Simulation summary

crystal	symmetry	functional	electron density of states mass [m_e]	effective density of conduction states at 300 K [per cm³]	distance to the next conduction band [eV]	hole mass [m_e]	hole density of states mass [m_e]	effective density of valence states at 300 K [per cm³]
K7PbBi2B15O30	R32	r2SCAN meta-GGA	7.2	4.9e+20	0.10	1.5	1.4	4.1e+19
Li$_2$ZnGe	F$\bar{4}$3m	r2SCAN meta-GGA	0.95	2.3e+19	0.60	0.14	1.0	2.7e+19